wurtzite BeO (space group P63mc), -1.5% uniaxial strain along [0001] by PBEsol -> theoretical band gap 7.50 eV; vs experimental value: unstrained BeO (P63mc): band gap 10.4 eV
cubic CdSe (space group F4̄3m), uniaxial [111] strain of +3%, laterally clamped by PBEsol+SOC -> theoretical band gap 0.19 eV; vs experimental value: unstrained CdSe (sphalerite, F-43m): band gap 1.7 eV (300 K, direct)
MgTiPt₂ (space group P4/mmm) by PBEsol -> single-crystal elastic constant C13 115.3 GPa, single-crystal elastic constant C33 247.0 GPa, single-crystal elastic constant C44 99.66 GPa, largest local spin magnetic moment μ_spin 0.256 μ_B, unscreened plasma energy averaged over polarisation directions 4.999 eV, ħω_p,ab 4.456 eV
ordered CdBeS₁.₅Se₀.₅ (space group R3m), [11̄00] axis strained uniaxially by -1% by r2SCAN -> volume 20.3 Å³ per atom
Nb₃Se₂ (space group I4/mmm) by rVV10 -> B0 71 GPa
VS₂IBr (space group P1̄) by HSE06+D3 -> theoretical direct band gap 2.092 eV
In₄LaY (space group F4̄3m) by WC -> ΔEf -0.49 eV per atom
BaIr₂Co (space group R3m) by WC (remark: doubtful: it includes the strain energy of another functional's geometry) -> ΔEf 0.02 eV per atom
Al₃BN₂P₂ (space group P4̄m2), biaxial ε∥ = +2.4%, (001) plane by HISS -> volume 12.9 Å³ per atom
Ag₄SrAs₂ (space group R3̄m) by r2SCAN -> volume 21.0 Å³ per atom
AlSiCN (space group P3m1) by PBEsol (remark: without LO-TO splitting) -> ω_max(Γ) 791 cm^-1
BaPt₃ (space group R3̄m), [112̄0] axis strained uniaxially by -4.5% by PBEsol -> theoretical band gap 0.00 eV